tetragonal IrLaRbO4 (No. 107)
functional: PBE
lattice constant a: 3.982 Å
lattice constant c: 12.83 Å
density: 7.846 g/cm³
mean distance to the nearest neighbour: 2.154 Å
shortest distance from Rb to its first shell of neighbours: 2.578 Å
longest distance from Rb to its first shell of neighbours: 2.891 Å